DFT results

rev-vdW-DF2 predicts that Re_5 on clean monoclinic HfO2(-111) (lowest form found, unreacted with the surface) (remark: the same calculation in r2SCAN+rVV10 missed its lab check; rests on an intact structure that is metastable against reacting with the surface) has a binding energy per atom relative to isolated adatoms (positive = bound) of 3.16 eV, a detachment energy of one atom to an isolated adatom of 4.50 eV and an energy cost of dividing into two surface-bound clusters with 3 and 2 atoms of 5.34 eV.

r2SCAN-D4/SMD//B3LYP-D4 predicts that the aqueous cleavage of the Ge-Si bond of GeH(OH)2-SiH3 (a cluster model of SiGe) by F⁻ with NH4⁺ (3 further explicit waters, etchant at 1 mol/L, its parts already together, associative path) (remark: this method missed its lab check; the change with temperature is unreliable; ωB97M-V's barriers for Ge and SiGe are far above those from measured etch rates) has a log10(k_Eyring/s⁻¹) per bond at 80 °C with 1 mol/L pre-associated etchant of -8.4.

r2SCAN+rVV10//rev-vdW-DF2 predicts that the reaction AlH3(N(CH3)3)* → AlH2(N(CH3)3)* + H* on Al/Ni-terminated NiAl(110) precovered with 1.2 iPr-amd per nm² (1.64 nm² cell, iPr-amd: N,N'-diisopropylacetamidinate) (remark: the same calculation in rev-vdW-DF2 missed its lab check on clean surfaces' barriers; the clean surface's cell may differ in width) has a change in transition-state energy from the clean surface, with both energies relative to the gas of 0.45 eV.

DD-r2SCAN predicts that a pair made of a C interstitial and a substitutional Te dopant in silicon (net spin 0 μB at charge +2 and 1 μB at charge +1) (remark: other motions may carry the capture; the carrier changes its orbital on the way; such barriers missed their lab check, and real ones can be far lower) has an electron capture barrier from Marcus theory (initial charge state +2) of 0.08 eV.

r2SCAN+rVV10 gives a shorted MIM capacitor with a wurtzite AlN(0001) dielectric and Pt(111) electrodes (8 cation planes thick, fcc Pt strained to fit the film, single domain, with 1/3 O added for each outermost cation at its top interface) (remark: not checked against measurements; an electrode reconstructed; an interface reacted) a ΦBn(P↑) − ΦBn(P↓), averaged over both interfaces of -0.60 eV, a net energy change on reversing the polarization from down to up of 0.58 J/m² and a top-electrode bias that makes the up and down polarization states degenerate, to first order of -0.22 V.

BEEF-vdW on rescaled rev-vdW-DF2 geometries predicts that In substituting for one Mo atom at a depth of 2.5 Å in Mo(111) (remark: the same calculation in rev-vdW-DF2 missed its lab check on pure metals) has a reaction energy of In-for-Mo substitution by InH3 gas, with 3/2 H2(g) and solid Mo as by-products of -0.37 eV and an energy change on moving the impurity to this site from an equivalent site 5.2 Å below the surface of 0.13 eV.

r2SCAN predicts that a pair made of a N-for-O substitution and an Al-for-Si substitution in hafnon (hafnium orthosilicate) (charge +3, C1 symmetry, local vibrational mode: the only one, mainly a stretch of O-N) has a mode kinetic energy fraction on the defect N of 0.54, a modal KE fraction (O neighbour, 1.17 Å from defect N) of 0.46 and a tilt of the defect N atom's oscillation direction away from the c-axis of 35 degrees.

RPBE//rev-vdW-DF2 gives CH3CH2I(ad) → C2H5(ad) + I(ad) on EtCp/Ir(111) (EtCp precoverage 1.9 × 10¹⁴ cm⁻²) (1.61 nm² cell) (remark: not checked against measurements) a reaction energy E_rxn, non-interacting separate adsorbates of -0.84 eV.

TASK on r2SCAN geometries predicts that InSb (F-43m) with Se on 1.56% of the Sb sites (2.3×10²⁰ cm⁻³) (periodic array of neutral dopants, at the undoped r2SCAN+rVV10 lattice, no spin-orbit coupling) (remark: the same calculation in HSE06 missed its lab check) has a calculated electron-induced band gap change in the pristine host (jellium model, equal carrier density) of -0.005 eV.

PBEsol predicts that the band of the Ga-O stretch of O bonded to two Ga and In (one mode per cell) at the reacting site before the step O-GaMe2* + H2O → O-GaMe(OH)* + CH4 (earlier: GaMe3 binds at O-H and loses Me as CH4) on amorphous InGaZnO4 with 6.9 OH/nm² (1.2 nm² cell) (remark: one small patch, and a learned potential made the glass) has a bond length averaged over the stretching bonds of 1.886 Å.

r2SCAN gives an extra Ir atom in amorphous SiBCN with 8% H (charge 0, mean over cells) (remark: the glass is a bond-switching model; the guest binds to a flaw of the glass in some cells; charge or spin leaves the guest in some cells) a Bader charge of Ir in the initial state of the migration of -0.63 e, an initial-state total magnetic moment for migration of 1 μ_B, a distance from Ir to its nearest atom at the start of migration of 2.03 Å and a network deformation energy of the glass in the initial configuration of the diffusion hop of 0.91 eV.

harmonic transition-state theory on optB88-vdW//rev-vdW-DF2 predicts that the loss of one H atom from adsorbed Rh(CH2CHCH2)3 to the Rh(211) surface, leaving Rh(CH2CHCH2)2(CH2CHCH)* and H*, at a CH2CHCH2 precoverage of 2.2 per nm² (1.78 nm² cell) (remark: the same calculation in rev-vdW-DF2 missed its lab check on clean surfaces' barriers; may be too fast, as any rise to the separated fragments isn't counted) has a log10 of the rate constant of the forward reaction in s⁻¹ at 200 °C of 10.8, a log10 of the rate constant of the forward reaction in s⁻¹ at 300 °C of 11.2, a log10 of the rate constant of the forward reaction in s⁻¹ at 400 °C of 11.5 and a log10 γ (reaction probability per gas-phase collision with the surface, no blocking by the layer, 300 °C) of 0.0.

ωB97M-V/SMD//B3LYP-D4 with 12 explicit outer waters predicts that aqueous [TiCl3(OH)(H2O)2] + H⁺ + e⁻ ⇌ [TiCl3(H2O)3] (remark: the method's mean absolute error on like measurements is 0.19 V) has a standard electrode potential relative to the standard hydrogen electrode (SHE) of 0.33 V.

r2SCAN predicts that osmium impurity atoms dissolved in zirconium disilicide (space group Cmcm, No. 63) (rich limits set by the pure elements or spontaneous vacancies, ignoring other compounds) (remark: not checked against measurements) has an activation energy for interstitial diffusion at equilibrium under Zr-rich conditions, referenced to the most stable site of 3.91 eV and an activation energy for interstitial diffusion at equilibrium under Si-rich conditions, referenced to the most stable site of 3.91 eV.

DD-PBE0 on HSE06 geometries predicts that a Tc-for-Al substitution in α-aluminium oxide (space group R-3c, No. 167) (charge +3, spin 1/2, about C1 symmetry, nucleus: O with 3 Al at 1.91 to 2.12 Å and 1 Tc at 1.95 Å, 1.95 Å from the atom with the most spin) has a ¹⁷O hyperfine coupling (Axx + Ayy + Azz)/3 of 0.97 MHz, an anisotropic ¹⁷O hyperfine coupling constant b (A∥ = a + 2b) of -5.17 MHz, a ¹⁷O nuclear quadrupole coupling e²Qq/h of -3.04 MHz and a ∫(ρ↑ − ρ↓) dV over the atom's Voronoi cell of 0.023 electrons.

HISS predicts that the SiO2/4H-SiC(1-100) interface with one nearby C atom replaced by Si (0.2 Å into the amorphous SiO2 from interface 2, at a site bonded to 1 O + 3 Si, Fermi level at the VBM of 4H-SiC, against Si and graphite) (remark: one site in one model; its depth differs with its charge; not checked against measurements) has a defect formation energy in charge state +1 of -0.64 eV.

HSE06 on r2SCAN geometries gives an O atom (bonded to 2 Ga and 1 Zn; 3.94 Å from the defect) at interstitial H (charge -1; as H on metal; nearest metals Ga at 1.6 Å, Ga at 3.3 Å, Ga at 3.4 Å, Ga at 3.5 Å and Ga at 3.5 Å) in amorphous gallium zinc oxide with an atomic Ga:Zn ratio of 2:1 (remark: such values missed their lab check; a learned potential made the glass; usually not the lowest form at this charge) a ¹⁷O C_Q of 5.93 MHz.

PBEsol + non-self-consistent spin-orbit coupling on rescaled r2SCAN geometries gives a freestanding (100) thin film (t = 1.94 nm) of iridium monosilicide (space group Pnma, No. 62) (21 atomic layers, both faces Si-terminated and cut 1.00 Å above the next Ir layer, 300 K, current along [001]) (remark: not checked against measurements) a ballistic conductance per unit width at E − EF = -0.2 eV of 9.48 G₀/nm, a ballistic conductance per unit width at E − EF = -0.1 eV of 9.79 G₀/nm, a ballistic conductance per unit width at E − EF = +0.1 eV of 9.50 G₀/nm and a ballistic conductance per unit width at E − EF = +0.2 eV of 9.11 G₀/nm.

PBEsol (partly with r2SCAN force constants) + T-matrix and Boltzmann transport gives As on Al's site in wurtzite AlN (space group P63mc) (charge -1, 1 unpaired electron, no free-carrier scattering, 1e20 defects/cm³, 300 K, relaxation-time approximation) (remark: the same calculation in r2SCAN missed its lab check on dopants that give free carriers; the defect's scattering is probably a little low; leaves out scattering by the defect's spin or reorientation; from a small supercell, whose images affect the defect strongly) a vibrational frequency below which modes carry 50% of the phonon heat flux of 5.1 THz and a phonon mean-free-path threshold below which 50% of heat conduction occurs of 53 nm.

RPBE predicts that Ti diffusion along the Rh(111)/N-terminated TiN(111) coincidence interface (matched at 16:13 surface cells, rotated by 13.9°, TiN strained by -0.4% and -0.4%) (remark: the same calculation in r2SCAN missed its lab check; an idealized interface) has a Q along [-101] (formation + migration) of 2.11 eV, a Q along [1-21] (formation + migration) of 2.11 eV, an activation energy in the easiest direction minus the bulk value of -1.35 eV and a difference between grain-boundary and bulk activation energies plus segregation energy (lowest-barrier direction) of -2.55 eV.

r2SCAN predicts that a Sb-for-Cd substitution in cadmium telluride (net spin 0 μB at charge +1 and 1 μB at charge 0) has a mass-weighted displacement ΔQ between charge states +1 and 0 of 11.52 amu^½ Å and a largest single-atom relaxation between charge states +1 and 0 of 0.84 Å.

rev-vdW-DF2 gives HCO on the (0001) face of ruthenium precovered by N,N′-dimethylacetamidinate at 3.1 per nm² (1.59 nm² cell, Me-amd: N,N'-dimethylacetamidinate) (remark: this method missed its lab check on clean surfaces; an adsorbed state may be short-lived; the clean surface's cell may differ in width) a shift in adsorption energy vs. the clean surface (positive if weaker) of 0.23 eV.

DD-PBE0 on r2SCAN geometries gives Sb_i in a-SiBCN:H (8% H) (Fermi level at mid-gap) (remark: not checked against measurements; the glass is a bond-switching model; the guest binds to a flaw of the glass in some cells; an electronic state is unsure) an energetically favored charge state of 0.00 e.

LAK on r2SCAN geometries predicts that C-doped GaAlAs2 (P-4m2, 1.56% of As sites substituted, 3.4×10²⁰ cm⁻³) (ordered alloy, periodic array of neutral dopants, at the undoped r2SCAN lattice, no spin-orbit coupling) (remark: not checked against measurements) has a free holes per dopant of 1.

HSE06 gives the H-decorated O vacancy close to the interface of GeO2 on Ge(001) (0.4 Å into the amorphous GeO2 from interface 1) (remark: one site in one model; the passivant doesn't stay bonded at the defect; this method missed its lab check) a one third of the trace of the 73Ge hyperfine tensor A, atom with the most spin, charge state +2 of -187.7 MHz.

r2SCAN+rVV10 gives a free-standing (011) film of 8 cation layers cut from monoclinic (P21/c) Hf0.5Zr0.5O2 (Hf and Zr in alternate planes, with 3 NH3 taken up on each face per 38 Å² cell) (remark: not checked against measurements; sensitive to the arrangement of H) an effective coordination number (ECoN) of cation layer 1 from the higher-vacuum-level surface of 6.7, an effective coordination number (ECoN) of cation layer 2 from the higher-vacuum-level surface of 6.7, an effective coordination number (ECoN) of cation layer 3 from the higher-vacuum-level surface of 6.7, an effective coordination number (ECoN) of cation layer 4 from the higher-vacuum-level surface of 6.7, an effective coordination number (ECoN) of cation layer 5 from the higher-vacuum-level surface of 6.7 and an effective coordination number (ECoN) of cation layer 6 from the higher-vacuum-level surface of 6.7.

LAK on r2SCAN geometries gives the metal atom (of those within 4 Å) whose 1s level changes most at interstitial H (charge +1) in amorphous InGaZnO_x (In/Ga/Zn molar ratio 1/3/6) (remark: such values missed their lab check; a learned potential made the glass; some sites aren't minima in HSE06; some sites include a lasting rearrangement of the glass) a size of the quadrupole coupling C_Q of ⁶⁷Zn, mean over the 3 sites where it's bonded to 5 O of 15.5 MHz.

rev-vdW-DF2 gives the reaction HCl* → Cl* + H* on Al/Cu-terminated θ-CuAl2(101) (remark: this method missed its lab check) a forward activation barrier from the adsorbed reactant of 0.07 eV and a TS energy vs. gas-phase reactant of -0.19 eV.

r2SCAN with semicore states predicts that an O atom (bonded to 2 In and 1 Ga at 1.84 to 2.06 Å) in amorphous InGaZnO_x (In/Ga/Zn molar ratio 4/1/1) (defect-free, quenched sample 6) (remark: such values missed their lab check; a learned potential made the glass) has a ¹⁷O C_Q of 5.28 MHz.

LAK on r2SCAN geometries gives an O atom (bonded to 1 In, 1 Ga and 1 Zn; 3.83 Å from the defect) at an O vacancy with one H 3.4 Å away (charge -1; as H on metal; the missing O was bonded to 2 In, 1 Ga and 1 Zn; the metals nearest to the vacant site are In at 1.5 Å, In at 1.8 Å, In at 2.6 Å, In at 2.8 Å and Ga at 3.4 Å) in amorphous InGaZnO_x (In/Ga/Zn molar ratio 2/3/1) (remark: such values missed their lab check; a learned potential made the glass; metals trap two of the electrons, and in HSE06 such forms are almost never as stable as charge +1) a ¹⁷O C_Q of -4.48 MHz.

r2SCAN+rVV10 gives the etch step (*Si)3CH + Br(g) → (*Si)3C• + HBr(g) (Br• taking H) on 4H-SiC(000-1), with one H on each top C atom (0.98 nm² cell) (remark: not checked against measurements; on the hexagonally stacked one of this polytype's two terraces; the gas has taken charge in one state, which semilocal DFT tends to put too low; without the halogen atom's spin-orbit coupling) an adsorption energy before reaction (negative if bound) of -0.94 eV.

r2SCAN gives an O atom (bonded to 3 Ga; to 1 In and 3 Ga without the defect; 1.82 Å from the defect) at an O vacancy (charge +2; the missing O was bonded to 2 In and 2 Ga; nearest metals Ga at 2.0 Å, Ga at 2.1 Å, In at 2.4 Å, In at 2.5 Å and Ga at 3.2 Å) in amorphous In-Ga oxide (In:Ga = 1:1) (remark: such values missed their lab check; a learned potential made the glass) a ¹⁷O C_Q of -5.13 MHz and an EFG asymmetry parameter η of 0.81.